Calculated properties

Compound	Symmetry	Case	Method	Remark	Result
LaYAu2Ge2	Imm2	-	HSE12s	-	N(E) within ~0.4 eV of E_F 0.355 states/eV per atom
CrPd3Au2	P2/m	Fe substituting for Cr, 1 in 4	DFT-PBEsol	-	N(E) within ~0.4 eV of E_F 0.897 states/eV per atom; spin polarization near the Fermi level -26.08 %; total magnetic moment per cell 0.658 Bohr magnetons; largest atomic spin magnetic moment 3.385 Bohr magnetons
Mo₅W₂Ta	I4/mmm, tetragonal	neutral molybdenum-on-tungsten antisite (MoW), 32-atom host supercell	DFT-HSE06	-	N(E) within ~0.4 eV of E_F 0.386 states/eV per atom
Al₃Cu₄Ag	P3m1, trigonal	-	DFT-PBEsol	-	N(E) within ~0.4 eV of E_F 0.296 states/eV per atom
RuTa₁₁	C2/m, monoclinic	neutral vacancy on the tantalum sublattice (VTa) (site 4 of 5), 24-atom host supercell	DFT-HSE06	-	N(E) within ~0.4 eV of E_F 0.874 states/eV per atom
Ba2GeBi5	I4mm	neutral Bi vacancy (12-fold site), 32-atom cell	GAM	-	N(E) within ~0.4 eV of E_F 0.513 states/eV per atom
Rh₅Ru₃	Pmm2, orthorhombic	-	DFT-PBEsol	-	N(E) within ~0.4 eV of E_F 1.196 states/eV per atom
BiInPt₅	P4/mmm, tetragonal	neutral vacancy on the platinum sublattice (VPt) (10-fold site), 28-atom host supercell	DFT-r2SCAN	-	N(E) within ~0.4 eV of E_F 0.371 states/eV per atom
In₂Au₄Sb	P2₁/m, monoclinic	neutral vacancy on the indium sublattice (VIn) (6-fold site), 28-atom host supercell	DFT-r2SCAN	-	N(E) within ~0.4 eV of E_F 0.363 states/eV per atom
AlAu₄Sc₂Mg	R3̄m, rhombohedral	neutral vacancy on the scandium sublattice (VSc), 32-atom host supercell	DFT-HSE06	-	N(E) within ~0.4 eV of E_F 0.372 states/eV per atom
BaMgAg	P4/nmm	neutral Ag vacancy, 24-atom cell	r²SCAN+D4	-	N(E) within ~0.4 eV of E_F 0.744 states/eV per atom
Na₃B₂₀	Cmmm, orthorhombic	neutral vacancy on the boron sublattice (VB) (site 2 of 6), 46-atom host supercell	DFT-HSE06	-	N(E) within ~0.4 eV of E_F 0.059 states/eV per atom
In₃Se₄	R3̄m, rhombohedral	iridium-on-indium substitution (IrIn) (6-fold site), substituted fraction x = 1/12	MS0	-	N(E) within ~0.4 eV of E_F 0.218 states/eV per atom
Nb₂TaHfC₄	R3m, rhombohedral	boron-on-carbon substitution (BC) (next to 3 Hf and 3 Nb), substituted fraction x = 1/16	DFT-r2SCAN	-	N(E) within ~0.4 eV of E_F 0.300 states/eV per atom
Ru7CuAl6	P4/mmm	Ge substituting for Al (site 2 of 3), 16.7% Ge	BEEF-vdW	-	N(E) within ~0.4 eV of E_F 0.839 states/eV per atom
Ba2RhCu2	R-3m	Fe substituting for Cu, 1 in 14	DFT-r2SCAN	doubtful: the cells may be in different spin or electronic states, so their differences needn't come from the stated change	N(E) within ~0.4 eV of E_F 0.687 states/eV per atom; total magnetic moment per cell 4.363 Bohr magnetons
Sn6Si5C	Cm	P substituting for Si (site 5 of 5), 1 in 15	DFT-PBEsol	-	N(E) within ~0.4 eV of E_F 0.201 states/eV per atom
SnZnCu₂Se₃Te	Cm, monoclinic	-	rev-vdW-DF2	-	N(E) within ~0.4 eV of E_F 0.164 states/eV per atom
Mo₄NbTa₃	P4/mmm, tetragonal	titanium-on-tantalum substitution (TiTa) (site 3 of 3), substituted fraction x = 1/12	GAM	-	N(E) within ~0.4 eV of E_F 0.918 states/eV per atom
GaCoZr₂	P2₁/m, monoclinic	niobium-on-zirconium substitution (NbZr) (16-fold site), substituted fraction x = 1/16	DFT-HSE06	-	N(E) within ~0.4 eV of E_F 0.573 states/eV per atom
In₂RhY₆	P6̄2m, hexagonal	neutral xenon interstitial (Xeᵢ), 27-atom host supercell	r²SCAN+SOC	-	N(E) within ~0.4 eV of E_F 0.974 states/eV per atom
Ag7Cu	Fm-3m	Co substituting for Cu, 1 in 4	DFT-PBEsol	-	N(E) within ~0.4 eV of E_F 0.358 states/eV per atom; spin polarization near the Fermi level -22.95 %; total magnetic moment per cell 1.739 Bohr magnetons; largest atomic spin magnetic moment 1.778 Bohr magnetons
GaRh₄La₂As₃	C222, orthorhombic	-	DFT-PBEsol	-	N(E) within ~0.4 eV of E_F 0.642 states/eV per atom
In₃Pd₄Mg	I4/mmm, tetragonal	neutral vacancy on the magnesium sublattice (VMg), 32-atom host supercell	DFT-PBEsol	-	N(E) within ~0.4 eV of E_F 0.379 states/eV per atom
Ag₆La₂Ca	P6/mmm, hexagonal	neutral vacancy on the silver sublattice (VAg), 27-atom host supercell	DFT-r2SCAN	-	N(E) within ~0.4 eV of E_F 0.673 states/eV per atom
alpha-ThSi2-type lanthanum digermanide	-	-	DFT-PBEsol	-	N(E) within ~0.4 eV of E_F 0.457 states/eV per atom
CoTi₂	I4/mcm, tetragonal	neutral vacancy on the titanium sublattice (VTi), 24-atom host supercell	DFT-PBEsol	-	N(E) within ~0.4 eV of E_F 1.320 states/eV per atom
PdCo₆Rh	Amm2, orthorhombic	-	BEEF-vdW	-	N(E) within ~0.4 eV of E_F 0.896 states/eV per atom; spin polarization near the Fermi level -47.98 %; largest atomic spin magnetic moment 1.740 Bohr magnetons
NiIrO₄	I4₁md, tetragonal	sulfur-on-oxygen substitution (SO) (next to 2 Ir and 1 Ni), substituted fraction x = 1/16	r²SCAN+rVV10	-	N(E) within ~0.4 eV of E_F 0.435 states/eV per atom; spin polarization near the Fermi level 15.48 %; total magnetic moment per cell 4.57 Bohr magnetons; largest atomic spin magnetic moment 1.334 Bohr magnetons
Ti₅Ge₃	P6₃/mcm, hexagonal	-	AM05	-	N(E) within ~0.4 eV of E_F 0.758 states/eV per atom
Ba3SrAs	R-3m	-	vdW-DF-cx	-	N(E) within ~0.4 eV of E_F 1.010 states/eV per atom
V2Ru4GaSi	P42/mmc	-	LDA (VWN)	-	N(E) within ~0.4 eV of E_F 0.697 states/eV per atom; largest atomic spin magnetic moment 0.000 Bohr magnetons